[PBE] InBP₂(112̄0) surface (space group #156), slab thickness = 5.5 Å: specific surface energy = 0.19 J/m²
[LDA] MoSSe (space group P63mc), sheet, 3 layers (remark: doubtful): ionization energy = 3.81 eV
[HSE06@PBE] corundum-type indium oxide(0001) surface (space group #167), slab thickness = 4.8 Å: conduction band minimum below the vacuum level = 4.06 eV; vs experiment: In2O3 (Ia-3): electron affinity 4.5 eV
[r2SCAN] lanthanum yttrium oxide (space group #10), neutral Y self-interstitial (Yᵢ), 30-atom host supercell (remark: doubtful: the moment doesn't fit the electron count, so bands are partly filled on this k-mesh): net spin magnetisation per cell = 1.111 μB, largest local magnetic moment (spin contribution) = 0.772 μB
[PBEsol+D3(BJ)] ordered Al₀.₅Ga₀.₅Te, 2D slab: ionization energy = 4.86 eV
[MACE-MPA-0 (machine-learned potential)] CaPbHf₂O₆ (space group #25): E_form = -3.09 eV per atom
[PBE0@PBE] Mg₄PBr₅(101̄0) surface (space group #189), slab thickness = 20.4 Å: calculated band gap = 3.77 eV
[PET-OMAD-S+D3(BJ) (machine-learned potential)] In₂Al₅AsSb₆ (space group #1), Pb-on-Al substitution (PbAl) (site 4 of 5), sublattice concentration 1/10: ΔE_sub = 0.87 eV
[rev-vdW-DF2] YHf₂B₆ (space group #166): cell volume per atom = 10.5 Å³/atom
[HSE06] InGaAs2 (space group P3m1), under -1.5% of biaxial strain in the (0001) plane: calculated widest DOS gap near the Fermi level E_F = 0.346 eV, calculated HOMO-LUMO energy gap ΔE_HL = 0.346 eV; vs experiment: unstrained Ga0.5In0.5As (alloy, F-43m): band gap 0.81 eV
[revPBE] TiMo(010) surface (space group #65), slab thickness = 11.6 Å: specific surface energy = 2.18 J/m²
[HSEsol] gallium arsenide(110) surface, slab thickness = 8.0 Å: calculated E_g (direct) = 1.992 eV; vs experiment: bulk GaAs (zincblende, F-43m): band gap 1.4 eV
[r2SCAN] SnSiO4 (space group C2221): cell volume per atom = 16.1 Å³/atom
[PW91] YIn₂N₃(010) surface (space group #71), slab thickness = 9.6 Å (remark: doubtful: it includes the strain energy of another functional's geometry): specific surface energy = 0.71 J/m²
[MACE-MPA-0 (machine-learned potential)] NbSi₂C₃ (space group #156) (remark: without LO-TO splitting): highest phonon wavenumber at q = 0 (without LO–TO splitting) = 715 cm⁻¹
[PET-OMAD-S (machine-learned potential)] tetragonal zirconia(100) surface, slab thickness = 9.0 Å: specific surface energy = 1.52 J/m²; vs experiment: ZrO2 (tetragonal, P42/nmc): mean surface energy 0.9 J/m² (nanostructure, surface enthalpy, nanocrystalline samples, area from XRD crystallite size, oxide melt solution calorimetry)